Simulation summary

an O vacancy plus added NH near the interface between amorphous SiO2 and the amorphous InGaZnO4 beneath it (1.6 Å into the amorphous SiO2 from interface 1) was studied in HISS (remark: one site in one model; the passivant doesn't stay bonded at the defect; the same calculation in HSE06 missed its lab check), where its E(+2/0) − EV, with EV of amorphous InGaZnO4 equals 0.54 eV.
an O vacancy plus added H and F near the interface between amorphous HfO2 and the amorphous InGaZnO4 beneath it (5.7 Å into the amorphous HfO2 from interface 1) was studied in TASK (remark: one site in one model; one charge is only metastable; the same calculation in HSE06 missed its lab check), where its E(+2/0) − EV, with EV of amorphous InGaZnO4 equals 3.07 eV.
Within r2SCAN meta-GGA, 3 H added to a Ga vacancy near the interface of a-Al2O3 deposited on a-InGaZnO4 (2.2 Å into the amorphous InGaZnO4 from interface 1) (remark: one site in one model; one charge is only metastable; the glass itself may hold the carrier; includes a wider rearrangement of the stack; an unsure charge correction; the same calculation in HSE06 missed its lab check) is found to have an E(+4/+3) − EV, with EV of amorphous InGaZnO4 of -0.07 eV.